First-principles data

Q: What does r2SCAN meta-GGA give for Sn4IrRh in P4/mmm, tetragonal (remark: metallic, and in good metals electrons carry most of the heat)?
A: The electronic heat conductivity λ_e at 300 K by the Wiedemann–Franz–Lorenz law is 45 W/(m·K), the ratio of bulk to shear moduli (K/G) is 3.43, the longitudinal elastic wave velocity (v_l) is 4.12 km s⁻¹, the shear sound velocity is 1.89 km s⁻¹, the mean sound velocity v_m is 2.13 km s⁻¹, the Debye temperature (Θ_D) is 228 K and the amorphous limit of the lattice thermal conductivity is 0.57 W/(m·K).

Task: estimate the r2SCAN meta-GGA result for TaHfN in P4/nmm, tetragonal (remark: metallic, and in good metals electrons carry most of the heat).
Answer: electronic heat conductivity λ_e at 300 K by the Wiedemann–Franz–Lorenz law 28 W/(m·K), ratio of bulk to shear moduli (K/G) 1.92, longitudinal elastic wave velocity (v_l) 5.21 km s⁻¹, shear sound velocity 2.89 km s⁻¹, mean sound velocity v_m 3.22 km s⁻¹, Debye temperature (Θ_D) 397 K and amorphous limit of the lattice thermal conductivity 1.0 W/(m·K)

Task: estimate the r2SCAN meta-GGA result for PdIrMg4Ge2 in P-6m2, hexagonal (remark: metallic, and in good metals electrons carry most of the heat).
Answer: electronic heat conductivity λ_e at 300 K by the Wiedemann–Franz–Lorenz law 74 W/(m·K), ratio of bulk to shear moduli (K/G) 1.66, longitudinal elastic wave velocity (v_l) 5.25 km s⁻¹, shear sound velocity 3.03 km s⁻¹, mean sound velocity v_m 3.36 km s⁻¹, Debye temperature (Θ_D) 386 K and amorphous limit of the lattice thermal conductivity 0.93 W/(m·K)

Task: estimate the r2SCAN meta-GGA result for Al3Hf4 in P6/mmm, hexagonal (remark: metallic, and in good metals electrons carry most of the heat).
Answer: electronic heat conductivity λ_e at 300 K by the Wiedemann–Franz–Lorenz law 35 W/(m·K), ratio of bulk to shear moduli (K/G) 1.24, longitudinal elastic wave velocity (v_l) 5.07 km s⁻¹, shear sound velocity 3.15 km s⁻¹, mean sound velocity v_m 3.48 km s⁻¹, Debye temperature (Θ_D) 388 K and amorphous limit of the lattice thermal conductivity 0.89 W/(m·K)